DFT results

the gas-phase protolysis In(CH3)2(OH) + H2O → In(CH3)(OH)2 + CH4 / PBE0-D3(BJ)//ωB97X-D3(BJ) (remark: the same calculation in ωB97M-V missed its lab check on activation energies) / 298 K activation enthalpy for the singlet channel measured from the separated-reactant asymptote: 52.1 kJ mol⁻¹
amorphous indium gallium zinc oxide with an atomic ratio of In:Ga:Zn = 10:1:1, random atom, pristine structure / HSE06 ΔSCF on r2SCAN geometries (remark: not checked against measurements; a learned potential made the glass) / mean O 1s core-level binding-energy shift over 56 sites (relative to the O mean in the defect-free film): 0.03 eV / O 1s core-level binding energy shift relative to the O average in the defect-free film (minimum over 56 sites): -0.84 eV / highest of 56 site-resolved oxygen 1s binding-energy shifts, with the oxygen mean in the defect-free film taken as zero: 1.26 eV / 1-standard-deviation spread of the O 1s XPS chemical shift over 56 sites: 0.38 eV / average O 1s BE shift for the 5 sites with 2 In and 1 Ga nearest neighbors (vs. the O mean in the defect-free film): 0.23 eV / average O 1s BE shift for the 3 sites with 2 In and 1 Zn nearest neighbors (vs. the O mean in the defect-free film): -0.28 eV
monoclinic zirconium dioxide [No. 14], Se-on-O substitution (Se_O), charge +3, spin 1/2, on the O site with 3 Zr at a mean 2.09 Å, about C1 symmetry, nucleus: O with 4 Zr at 2.11 to 2.33 Å, 3.07 Å from the atom with the most spin / HSE06 (remark: this charge is never the stable one) / PAW-sphere p spin population of the atom: 0.010 electrons
amorphous In-Zn oxide (In:Zn = 1:3), Zn atom (bonded to 4 O and 1 H; to 4 O without the defect; 1.87 Å from the defect) at an O vacancy holding one H (charge -1; as H on metal; the missing O was bonded to 2 In and 1 Zn; nearest metals Zn at 1.9 Å, In at 2.1 Å, In at 2.2 Å, Zn at 2.6 Å and Zn at 2.9 Å) / r2SCAN (remark: not checked against measurements; a learned potential made the glass; it may ionize in a larger cell; metals trap two of the electrons, and in HSE06 such forms are almost never as stable as charge +1; without the cell's charged background, about 0.2 eV higher per unit of positive charge; with the core hole its sign may differ) / initial-state Zn 1s core-level binding energy shift relative to the Zn average in the defect-free film: -0.01 eV / initial-state zinc 1s core-electron binding energy minus that of the same atom without the defect: -0.08 eV
Si(001)-(2×1) slab with the remaining surface sites passivated by hydrogen, band of the symmetric Si-H stretch of SiH3 bonded to Si (one mode per cell) at the reacting site after the step SiH3Cl(g) → SiH3* + Cl* (at the two atoms of one dimer (bare Si and bare Si)), A_cell = 2.4 nm² / PBEsol (remark: not checked against measurements; the product may have lower forms) / out-of-plane IR intensity per cell: 12 km/mol
amorphous Ga-Zn oxide (Ga:Zn = 2:1), O atom (bonded to 2 Ga and 1 Zn at 1.83 to 1.95 Å), defect-free, quenched sample 3 / HSE06 on r2SCAN geometries (remark: such values missed their lab check; a learned potential made the glass) / C_Q(¹⁷O): 5.63 MHz
ZnBr2 (CdI2 type) on ZrSe2 as a parallel bilayer in the eclipsed AbC AbC stacking, stacking listed bottom to top, anions in uppercase, layers strained to a common in-plane lattice constant / optB86b-vdW (remark: not checked against measurements) / change in electrostatic potential from the bottom vacuum to the top vacuum: 115.5 mV / in-plane rigid-layer mode frequency: 15.8 1/cm / interlayer breathing frequency ω_LB in the rigid-layer model: 30.4 1/cm
tungsten diselenide [No. 194], 2H polytype, pure shear stress on the (10-10) plane in the [-12-10] direction / r2SCAN+rVV10 / strain perpendicular to the slip plane at a shear strain of 1.4%: 0.0 % / strain perpendicular to the slip plane at a shear strain of 3.5%: 0.1 % / strain perpendicular to the slip plane at a shear strain of 7%: 0.6 % / strain perpendicular to the slip plane at a shear strain of 10.5%: 1.3 % / strain perpendicular to the slip plane at a shear strain of 14%: 2.1 % / strain perpendicular to the slip plane at a shear strain of 17.5%: 3.2 %
a 2-atom Ti cluster on monolayer WS2, lowest form found, unreacted with the surface / PBEsol (remark: the same calculation in r2SCAN+rVV10 missed its lab check; the intact adatom is only metastable; rests on an intact structure that is metastable against reacting with the surface) / per-atom dissociation energy of the supported cluster into isolated adatoms: 0.82 eV / energy to remove one atom from the cluster as an isolated adatom: 1.64 eV
Ti2AlN [No. 194], Fe interstitial migration / PBEsol on r2SCAN geometries / m_Fe, lowest-energy state: 0.69 μB
periclase (magnesia), Sc-Al pair (Sc_Mg–Al_Mg), charge +1, spin 1/2, about C2v symmetry, nucleus: Sc with 6 O at 2.13 to 2.20 Å, part of the defect and with the most spin / DD-PBE0 on HSE06 geometries / spin density integrated over the atom's Voronoi cell: 0.720 electrons
a C dangling bond (backed by three C) with added H near the interface of SiO2 on diamond(111), 0.9 Å into the diamond from interface 1 / HSE06 (remark: one site in one model; a lower structure may be missing; not checked against measurements) / binding energy (positive if bound) relative to interstitial H 3.0 Å into the diamond (Fermi level at the VBM of diamond): 5.70 eV / binding energy (positive if bound) relative to interstitial H 3.0 Å into the diamond (Fermi level at mid-gap of diamond): 7.19 eV / binding energy (positive if bound) relative to interstitial H 3.0 Å into the diamond (Fermi level at the CBM of diamond): 3.71 eV
BP (space group F-43m) doped with 6.7×10²⁰ cm⁻³ Ge occupying 1.56% of the P sublattice, neutral dopants arranged periodically, fixed undoped r2SCAN cell, without spin-orbit interaction / LAK on r2SCAN geometries (remark: the same calculation in HSE06 missed its lab check) / calculated ΔE_g on doping (host-like band edges): -0.105 eV
beta-Si3N4 [P63/m], Si on N's site next to Si on N's site, charge +1, spin 1/2, on the N site with 3 Si at a mean 1.73 Å and the N site with 3 Si at a mean 1.73 Å, about C3 symmetry, nucleus: N with 3 Si at 1.72 to 1.74 Å, 3.15 Å from the atom with the most spin, mean of 6 alike / DD-PBE0 on HSE06 geometries (remark: this charge is never the stable one) / isotropic ¹⁴N hfcc: 1.86 MHz / nitrogen-14 anisotropic hyperfine parameter (A∥ − a)/2: 0.93 MHz / ¹⁴N nuclear quadrupole coupling constant: -2.13 MHz / spin density integrated over the atom's Voronoi cell: 0.016 electrons
amorphous In-Zn oxide (In:Zn = 2:1), O atom (neighbours Zn at 2.04 Å (which has 4 O), In at 2.17 Å (5 O), In at 2.18 Å (5 O), In at 2.50 Å (5 O); 2.21 Å from the defect) at an O vacancy (charge +2; the missing O was bonded to 3 In and 1 Zn; nearest metals Zn at 2.1 Å, In at 2.4 Å, In at 2.5 Å, In at 3.0 Å and Zn at 3.7 Å) / r2SCAN ΔSCF (remark: not checked against measurements; a learned potential made the glass; includes a lasting rearrangement of the glass; without the cell's charged background, about 0.2 eV higher per unit of positive charge) / O 1s core-level binding energy shift relative to the O average in the defect-free film: 0.14 eV
amorphous In-Zn-O with In:Zn = 1:2, O atom (bonded to 4 Zn; 3.04 Å from the defect) at interstitial H (charge -1; as a hydroxyl; nearest metals Zn at 2.5 Å, Zn at 2.6 Å, Zn at 2.7 Å, Zn at 2.8 Å and Zn at 2.9 Å) / LAK on r2SCAN geometries (remark: such values missed their lab check; a learned potential made the glass; it may ionize in a larger cell; metals trap two of the electrons, and in HSE06 such forms are almost never as stable as charge +1; includes a lasting rearrangement of the glass) / C_Q(¹⁷O): 2.78 MHz